MACE-MPA-0 (machine-learned potential) gives BeZnS2 (P3m1) a ΔHf of -0.88 eV atom⁻¹.
LAK predicts that Sn2SbAsTe5 (P3m1) (remark: doubtful: it includes the strain energy of another functional's geometry) has a ΔHf of -0.01 eV atom⁻¹.
DFT (PBEsol) gives Ga2Al2N3Sb (Pm) a ΔHf of -0.48 eV atom⁻¹.
DFT (LDA) gives PdSe (F-43m) (remark: doubtful: it includes the strain energy of another functional's geometry) a ΔHf of -0.04 eV atom⁻¹.
DFT (PBE) predicts that high-temperature tetragonal La2NiO4 (remark: doubtful: it includes the strain energy of another functional's geometry) has a ΔHf of -2.61 eV atom⁻¹.
MACE-MPA-0 (machine-learned potential) gives TiMoCSn (Pmm2) a ΔHf of 0.68 eV atom⁻¹.
DFT (PBE) gives Cu2SbBr (R-3m) a ΔHf of 0.00 eV atom⁻¹.
DFT (PBE) predicts that WMo2Te6 (P3m1) (remark: doubtful: it includes the strain energy of another functional's geometry) has a ΔHf of -0.17 eV atom⁻¹.